DFT-r2SCAN gives Cs24Pr8ScSb15O48 (P3m1) (remark: 4f moments left out) a magnetization M of 0.00 μ_B/atom.